Calculated properties

| Compound | Symmetry | Functional | Computed excess of the optical onset over the energy gap [eV] | Direct absorption onset at α = 10 μm⁻¹ [eV] | Direct-transition absorption coefficient α(589 nm) [per μm] | Ideal solar cell efficiency for a 0.5 μm thick absorber with direct absorption only [%] |
|---|---|---|---|---|---|---|
| Cs₃WF₇ | P4/mbm, tetragonal | r2SCAN+U shifted to the HSE06 gap | 3.79 | 6.43 | 0.00 | 0.1 |
| Cu₄PtO₅ | P2/m, monoclinic | r2SCAN shifted to the HSE06 gap | 0.11 | 2.41 | 0.00 | 18.1 |